Compound, Symmetry, Case, Method, Remark, Result
amorphous In-Zn oxide (In:Zn = 1:5), -, "Zn atom (neighbours O at 1.97, 1.98 and 1.98 Å; nearest metal Zn at 2.79 Å; 1.88 Å from the defect) at an O vacancy (charge +1; the missing O was bonded to 4 Zn; nearest metals Zn at 1.9 Å, Zn at 1.9 Å, Zn at 2.0 Å, Zn at 2.1 Å and Zn at 3.5 Å)", LAK on r2SCAN geometries, not checked against measurements; a learned potential made the glass; it may ionize in a larger cell; the isotropic part lacks core polarization; this form is never the stable one in HSE06, isotropic ⁶⁷Zn hyperfine coupling constant 166 MHz; ⁶⁷Zn hyperfine coupling A_xx (smallest-magnitude principal value) 158 MHz; principal value of A(⁶⁷Zn) with the second-largest magnitude 159 MHz; largest-magnitude principal component of the zinc-67 hyperfine interaction 180 MHz
aqueous [Ir(OH)6]³⁻, -, "octahedral, singlet", B3LYP-D4/C-PCM with 12 explicit outer waters, -, mean bond length ⟨Ir–OH⟩ 2.083 Å; average number of H-bonds donated to outer-shell waters 5; average number of solute–outer water hydrogen bonds with the solute as acceptor 12
dissociation of adsorbed SiBr₂Cl into SiBr₂* and Cl* on Si-terminated t-MoSi₂(112) (tetragonal), -, -, rev-vdW-DF2, not checked against measurements, reaction energy with each species adsorbed separately -0.38 eV
MnCl(CO)⁻ formation through loss of neutral CO in DEA to gaseous MnCl(CO)₂, -, -, B2GP-PLYP-D3(BJ)//ωB97X-D3(BJ), not checked against measurements; spin-contaminated, thermochemical threshold at 0 K -0.37 eV
the reaction Ru(CH2C(CH)CH2)(cymene)* → Ru(cymene)* + CH2C(CH)CH2* on Ru(0001), -, cymene: p-cymene, RPBE//rev-vdW-DF2, -, "intrinsic activation energy of the surface step, from the adsorbed reactant 0.36 eV"
RuAl(110) (clean surface), -, "N atom (bonded to N and O) of intact adsorbed N2O, adsorption density 1.00 nm⁻²", r2SCAN on r2SCAN+rVV10 geometries, "at best metastable, as a reacted form is lower", "initial-state Bader charge of N (no core hole) 0.20 e; Q_Bader of N (final state, incl. core-hole charge) -0.32 e; Bader electron gain ΔN of the adsorbate in response to core ionization (overestimates the transferred charge) 0.95"
elementary step Ir(CH₂CHCH₂)₂* → Ir(CH₂CHCH₂)(CH₂CHCH)* + H* on the Si-terminated (011) surface of IrSi (axes b < a < c), -, -, harmonic transition-state theory on r2SCAN+rVV10//rev-vdW-DF2, the same calculation in rev-vdW-DF2 missed its lab check on barriers, "log10 of the forward rate constant in s⁻¹ at 200 °C 5.9; log10 of the forward rate constant in s⁻¹ at 300 °C 7.4; log10 of the forward rate constant in s⁻¹ at 400 °C 8.4; log10 k_b (s⁻¹ per site, unit coverages) at 300 °C 4.4"
IGZO, No. 10, "vanadium-on-Ga substitution, Ga and Zn ordered in rows, charge +1, spin 1/2, about Cs symmetry, nucleus: Ga with 4 O at 1.85 to 1.87 Å, 3.23 Å from the atom with the most spin", DD-PBE0 on HSE06 geometries, -, e²qQ/h for ⁶⁹Ga 6.67 MHz; Voronoi atomic spin population ρ 0.000 electrons